First-principles data

Zr3SSe4Te (space group No. 156), I at the S position (I_S), 1 in every 4 substituted / PET-OMAD-S (machine-learned potential) (remark: doubtful: it includes the strain energy of another functional's geometry) / substitution energy: 0.65 eV
InAl2NP2(100) surface (space group No. 119), film 5.6 angstroms in thickness / r²SCAN+SOC / surface energy: 0.95 J/m2
Bi2PbSnO6 (space group No. 146) / DFT-PBEsol / mean electronic relative permittivity: 6.807 / long-wavelength refractive index (mean over directions): 2.609 / birefringence (extraordinary less ordinary index): -0.110
V2MoO6(001) surface (space group No. 136), film 8.2 angstroms in thickness / v2-sregTM / density of states within about 0.2 eV of the Fermi level: 0.558 states/eV per atom
Ni12ZnGe3 (space group No. 229) / DFT-PBEsol / formation energy: -0.29 eV/atom
MgGaAs (space group No. 5) / DFT-PBEsol / formation energy: -0.31 eV/atom
SnMoSe4 (space group No. 8), 2D slab, 4-layer-thick film / mBEEF / work function: 5.75 eV
CsHgBrICl (space group P21/m) / HSE12 (remark: doubtful: it includes the strain energy of another functional's geometry) / energy of mixing from CsHgBrI2 and CsHgBrCl2 in the P21/m structure: 0.432 meV/atom
La2ZnPtO6 (space group No. 148), neutral La monovacancy (V_La), supercell size: 30 atoms / DFT-r2SCAN / calculated widest gap near the Fermi level: 1.752 eV / calculated gap between filled and empty levels: 0.000 eV
orthorhombic LaInO3 (space group No. 62), Ca at the La position (Ca_La), 1 in every 8 substituted / HISS / calculated widest gap near the Fermi level: 4.966 eV / calculated gap between filled and empty levels: 0.000 eV / largest spin moment on one atom: 0.102 μB
scheelite-type ZrSiO4, Ag at the Si position (Ag_Si), 1 in every 4 substituted / DFT-HSE06 / lattice constant c: 10.47 Å / mean distance from the doped site to its 4 nearest neighbours: 1.978 Å / change in volume per atom: 4.077 %
Mg2Cd4ZnSe7 (space group No. 160), neutral Se monovacancy (V_Se) (site 4 of 7), supercell size: 42 atoms, reference: pure elements / PET-OMat-S (machine-learned potential) / formation energy: 2.72 eV
AuBiO2 (space group No. 12), neutral Bi monovacancy (V_Bi), supercell size: 32 atoms / DFT-r2SCAN / mean outward shift of the defect site's first shell of neighbours: 0.271 Å / largest shift of a host atom: 1.128 Å
scheelite-type SrMoO4 / DD-r²SCANH / calculated widest gap near the Fermi level: 6.656 eV / calculated gap between filled and empty levels: 6.656 eV
ScPb2BiO6(010) surface (space group No. 14), film 5.8 angstroms in thickness / DFT-r2SCAN / surface energy: 0.72 J/m2
CuRhSiS4 (space group No. 74), neutral Rh monovacancy (V_Rh), supercell size: 56 atoms, reference: pure elements / SevenNet-0 (machine-learned potential) / formation energy: 2.08 eV